Simulation summary

o-ZrO2 (Pca2₁, polar) with 3.12% of O sites vacant and uncompensated, Zr32O62 supercell in its lowest-energy orientation, clamped to the 0% biaxially strained (001) plane of the polar phase
functional: DFT-PBEsol
remark: not checked against measurements
energy relative to the polar Pca21 film: 0.0 meV per formula unit

diamond-cubic Ge, defect pair of a substitutional nitrogen dopant and a substitutional indium dopant, at the measured lattice, charge 0, atom: Ge with 1 N at 2.06 Å and 3 Ge at 2.48 to 2.52 Å, 2.1 Å from the defect
functional: HSE06 ΔSCF on r²SCAN geometries
remark: such values missed their lab check; one k-point can split like atoms by about 0.3 eV
core-level Ge 2p binding-energy shift (relative to the perfect crystal): 0.69 eV

bixbyite In2O3, gold dopant on an indium site, In site, CN = 6 (O), d_avg = 2.19 Å, M = 1 μB (q = +1), 0 μB (q = 0), metastable at q = +1
functional: DD-r²SCAN
remark: one charge is never the lowest (negative U)
mass-weighted displacement ΔQ between the charge states (+1/0): 2.84 amu^½ Å
largest displacement of an atom between the charge states (+1/0): 0.27 Å

H2O2 attack on the Ge–O bond of Ge(OH)F2–OSiH3, a cluster model of the oxide of SiGe, in aqueous solution, with the O–O bond of H2O2 retained, 3 extra explicit H2O, [etchant] = 1 M, associative pathway
functional: PBE0-D3(BJ)/SMD//B3LYP-D4
remark: this method missed its lab check; no saddle was found, so a constrained structure stands in for it; in ωB97M-V/SMD it lies below a neighboring minimum, so is no barrier from that side
Gibbs energy of the first transition state relative to the separated reactants (Ge-O forms, 25 °C): 22.5 kJ/mol

amorphous In-Ga-Zn-O (In:Ga:Zn = 2:1:3), O atom (bonded to 2 In and 2 Zn; 2.41 Å from the defect) at an O vacancy (charge +2; the missing O was bonded to 2 In and 1 Zn; nearest metals Zn at 2.1 Å, In at 2.4 Å, In at 2.8 Å, Zn at 3.1 Å and Zn at 3.1 Å)
functional: DFT-r2SCAN
remark: such values missed their lab check; a learned potential made the glass; includes a lasting rearrangement of the glass
quadrupole coupling C_Q of ¹⁷O: 1.79 MHz
field-gradient asymmetry η: 0.60

surface-hydroxylated m-HfO2(001) (7.6 OH_br/nm²), S atom (bonded to 2 H, and to Hf of the surface; donating 2 H bonds to O) of intact adsorbed H2S, adsorbate coverage of 0.95 per nm²
functional: HSE06 ΔSCF on r²SCAN+rVV10 geometries
remark: its lab check passed, but had no case like this
core-level S 2p3/2 binding energy (from the vacuum level of the adsorbate-free surface, calibrated to one measured line): 168.89 eV

reaction RhO(cod)* → Rh(cod)* + O* on Rh(100), cod: 1,5-cyclooctadiene
functional: harmonic transition-state theory on optB88-vdW//rev-vdW-DF2
remark: the same calculation in rev-vdW-DF2 missed its lab check on barriers; the saddle has no imaginary mode on a rigid slab
log10 of the forward rate constant in s⁻¹ (200 °C): 11.5
log10 of the forward rate constant in s⁻¹ (300 °C): 11.8
log10 of the forward rate constant in s⁻¹ (400 °C): 11.9
log10 of the backward rate constant in s⁻¹ (300 °C, per site at unit coverages): 10.3

one H atom on free-standing monolayer 1H-WS2 with two S vacancies, one in each face and as close as they can be
functional: HSE06-D3(BJ) on r²SCAN+rVV10 geometries
remark: r2SCAN+rVV10 missed the one such barrier measured; partly strain, at r2SCAN+rVV10's lattice constant
energy relative to the free atom (at the transition state for passing through): -2.02 eV
energy relative to ½ H2 (at the transition state for passing through): 0.24 eV
energy relative to an adatom on the pristine sheet (at the transition state for passing through): -1.62 eV